First-principles data

free-standing monolayer 1T-PtSe2 with one Se vacancy in the upper face, 47 atoms per periodic cell of the layer
functional: HSE06+rVV10 on r2SCAN+rVV10 geometries
highest filled level relative to the vacuum (upper face): -5.93 eV
lowest empty level relative to the vacuum (upper face): -4.52 eV

low-density amorphous InGaZnO4 (4.75 g/cm³), Zn atom (bonded to 4 O; 3.27 Å from the defect) at interstitial H (charge +1; as a hydroxyl; nearest metals Zn at 2.4 Å, Ga at 2.5 Å, Zn at 2.7 Å, Zn at 3.3 Å and Zn at 3.3 Å)
functional: DFT-r2SCAN
remark: not checked against measurements; a learned potential made the glass; includes a lasting rearrangement of the glass; without the cell's charged background, about 0.2 eV higher per unit of positive charge; with the core hole its sign may differ
Zn 1s binding energy shift in the initial-state approximation, relative to the Zn mean in the pristine film: -0.66 eV
Zn 1s BE shift (initial state only, same atom, defective minus pristine): 0.22 eV

Re3B in No. 63
functional: DFT-PBEsol
remark: not checked against measurements; the lattice has imaginary phonons at 295 K in one or more functionals
G/A (ballistic) across (001): 0.833 ×10¹⁵ S/m²
G/A (ballistic) across (100): 0.928 ×10¹⁵ S/m²
G/A (ballistic) across (010): 0.558 ×10¹⁵ S/m²
G/A (ballistic) across (110): 0.907 ×10¹⁵ S/m²
G/A (ballistic) across (101): 0.942 ×10¹⁵ S/m²
G/A (ballistic) across (011): 0.780 ×10¹⁵ S/m²

the aqueous cleavage of the Si-C bond of SiF3-CH(SiH3)2 (a cluster model of SiC or SiCO) by OH⁻, 3 further explicit waters, etchant at 1 mol/L, associative path
functional: ωB97M-V/SMD//B3LYP-D4
remark: this method missed its lab check; no saddle was found, so a constrained structure stands in for it
G(TS1) − G(separated reactants) for Si–O formation at 25 °C: 37.2 kJ mol⁻¹

zincite (zinc oxide), C substituting for O next to an O vacancy defect, minimum-energy geometry along the jump path
functional: DFT-HSE06
remark: a rival form or path lies close; not checked against measurements
lowest eigenvalue of the elastic dipole tensor in charge state 0 (positive for lattice expansion): -1.5 eV
median of the three elastic dipole tensor eigenvalues for the defect with charge 0 (positive when the crystal tends to expand): 9.5 eV
largest eigenvalue of the defect force-dipole tensor at charge 0 (positive when the defect expands the lattice): 11.1 eV

gaseous Fe(chd)(CO)2, name: dicarbonyl(1,3-cyclohexadiene)iron
functional: ωB97M-V without VV10//ωB97X-D3(BJ)
remark: a ground state's spin is unsure
dipole moment: 1.99 D

α-cristobalite SiO2(101) with 4.9 Q³ silanols/nm², C atom (in C9H23HfN3; bonded to 3 H and C; one of 3 alike) of the adsorbed product of the step O-Hf(NEtMe)3* + H → O-Hf(NEtMe)2(NMeCHMe)* + H2 (earlier: Hf(NEtMe)4 binds at O-H and loses NEtMe as HNEtMe), adsorbed at a surface density of 0.61 × 10¹⁴ per cm²
functional: r2SCAN+rVV10
remark: the product may have lower forms
bonded C–H distance: 1.09 Å
bond length d(C-C): 1.52 Å
Δz above the uppermost heavy atom of the adsorbate-free surface: 3.2 Å

the gas-phase ion-pair formation e⁻ + Zr(SMe)4 → Zr(SMe)3⁺ (rearranged) + SMe⁻ + e⁻
functional: B2GP-PLYP-D3(BJ)//ωB97X-D3(BJ)
remark: not checked against measurements
0 K thermochemical limit for the reaction: 8.28 eV

borophosphosilicate glass with three B and two P to 14 Si (modelled as Si28B6P4O75), reaction Si-O + HF → Si-F + H-O of one molecule with one Si-O bond, at one 1.63 Å bond picked for a low transition state, with the attacked Si bonded to 4 O, and the leaving O to 2 Si at an angle of 126° to the bond
functional: PBE0-D3(BJ) on r2SCAN+rVV10 geometries
remark: the same calculation in r2SCAN+rVV10 missed its lab check on reaction energies; the glass is a bond-switching model
ΔE_rxn (vs. free molecule + empty glass, negative = favourable): -0.25 eV

zinc-blende silicon carbide, Si vacancy defect, 3C polytype, charge -1, spin 3/2, about Td symmetry, nucleus: Si with 4 C at 1.83 to 1.91 Å, 1.83 Å from the atom with the most spin, mean of 12 alike
functional: DFT-HSE06
spin-up minus spin-down electron count in the atom's Voronoi cell: 0.008 electrons
l = 0 projected spin population in the atom's PAW sphere: -0.003 electrons
p-projected spin magnetization within the atom's PAW sphere: -0.006 electrons
d contribution to the site's PAW-sphere spin magnetisation: 0.009 electrons

an O vacancy with added F near the interface of amorphous HfO2 on amorphous InGaZn4O7, 1.8 Å into the amorphous HfO2 from interface 1
functional: HISS
remark: one site in one model; the defect moves or rebonds away from this site; a lower structure may be missing; not checked against measurements
binding energy Eb referenced to an isolated F atom, positive for a bound state, for the Fermi level at the valence band maximum of amorphous InGaZn4O7: 1.06 eV
Eb(F) at EF = midgap of a-InGaZn4O7 (vs. free F atom, Eb > 0 means bound): 2.76 eV
binding energy of F relative to a free F atom (positive if bound), Fermi level at the CBM of amorphous InGaZn4O7: 4.46 eV

interstitial O at the (112)[1-10] symmetric tilt grain boundary in C11b MoSi2, 2.44 solutes per nm² of boundary
functional: PBEsol + Landauer transport
remark: the same calculation in r2SCAN missed its lab check on pure metals' clean boundaries; may not be converged; sensitive to the cell, as the crystal has few channels
RA_doped − RA_clean: 2.8 fΩ m²
specific resistance: 16.5 fΩ m²
mean electron reflectivity: 70.5 %
ballistic Landauer conductance per unit area: 0.04264 ×10¹⁵ S/m²

bare Cu(111), reaction [C6H4S]H* + RuO4 → [C6H4S]ORuO2(OH)* at a full inhibitor layer of benzenethiol (bound by PhSH → C6H5S* + ½ H2; 5.4 per nm²), 1.48 nm² cell, gas at 10 Pa
functional: transition-state theory on optB88-vdW//r2SCAN+rVV10
remark: not checked against measurements; the adsorbed precursor is ionized, so this holds only at about one per cell; with estimated vibrations
log10(r_net / s⁻¹) per site at 150 °C, competing reactions neglected: -0.2
log10(r_net / s⁻¹) per site at 250 °C, competing reactions neglected: -0.2
log10(r_net / s⁻¹) per site at 350 °C, competing reactions neglected: -0.9

[SnCl3(OH)3]²⁻ dissolved in water, octahedrally coordinated, singlet spin state
functional: ωB97M-V/SMD//B3LYP-D4 with no outer waters
intrinsic atomic orbital partial charge on tin: 1.62 e
mean IAO charge of the coordinated chlorine atoms: -0.60 e
mean IAO partial charge on the OH ligands: -0.60 e
IAO charge on the most positive H: 0.379 e

gas-phase ion-pair dissociation e⁻ + SiHCl3 → SiHCl2⁺ + Cl⁻ + e⁻
functional: PBE0-D3(BJ)//ωB97X-D3(BJ)
remark: not checked against measurements
0 K thermochemical limit for the reaction: 8.99 eV

diamond-cubic Ge in Fd-3m, O on Ge's site, charge -2, O relaxed off the site, like an interstitial beside a vacancy, no free-carrier scattering, 1e20 defects/cm³
functional: HSE06 (partly with r2SCAN force constants) + T-matrix and Boltzmann transport
remark: the same calculation in r2SCAN missed its lab check on dopants that give free carriers; rough, as its electronic state depends on the k-points; rough, as an atom is too loosely held to be harmonic; rough, as it relaxed to another structure than r2SCAN's; that move may be an artifact of one k-point
mean defect scattering rate of 0.5 THz phonons: 0.24 ns⁻¹
mean defect scattering rate of 1 THz phonons: 5.5 ns⁻¹
mean defect scattering rate of 1.5 THz phonons: 150 ns⁻¹
mean defect scattering rate of 2 THz phonons: 120 ns⁻¹
mean defect scattering rate of 3 THz phonons: 100 ns⁻¹
mean defect scattering rate of 4 THz phonons: 92 ns⁻¹